| Compound | Space group | Case | Theory | Result | experiment |
|---|---|---|---|---|---|
| ZnCu6Ge | #187 | - | HSE06 | calculated E_gap 0.00 eV | - |
| VZrSe3Te | #156 | - | LDA | average volume per atom 21.9 Å3/atom | - |
| 6H-zinc monosulfide | #186 | P = 4.5 GPa | LDA | calculated E_gap 2.14 eV | ZnS (6H, P63mc) at ambient pressure: band gap 3.84 eV |
| TaSiC2 | R3m | - | PBEsol | B0 209 GPa | - |